Calculated properties

rev-vdW-DF2 predicts that the band of the Si-O stretch of O bonded to Mg and Si (the lower in wavenumber of 2 such; one mode per cell) at the reacting site before the step Mg-O-H* + HfCl4 → Mg-O-HfCl3* + HCl (earlier: MgCp2 binds at O-H and loses Cp as CpH, then H2O replaces the grafted group's Cp with OH, releasing CpH) on (101) surface of α-cristobalite SiO₂ with 4.9 Q³ silanols/nm² (cell area 1.6 nm²) (remark: other bonds also changed, which the equation doesn't show) has a mean length of the bonds involved in the stretch of 1.594 Å. DFT (PBEsol) gives the band of the N-H stretch of weakly hydrogen-bonded NH bonded to two Si (2 modes per cell) at the reacting site before the step Ru(dmbd)(CO)3 → Ru(dmbd)(CO)2* + CO (dmbd = 2,3-dimethylbutadiene) on β-Si₃N₄(0001) with NH₂ and NH coverages of 6.0 and 6.0 nm⁻² (cell area 1.5 nm²) a mean length of the bonds involved in the stretch of 1.040 Å. rev-vdW-DF2 gives the band of the antisymmetric B-H stretch of BH2 bonded to B (one mode per cell) at the reacting site after the step Si-H* + B2H6 → Si-B2H5* + H2 on H-saturated Si(100)-2×1 (two H per dimer, one on each Si) (cell area 1.2 nm²) (remark: the product may have lower forms) a mean length of the bonds involved in the stretch of 1.197 Å.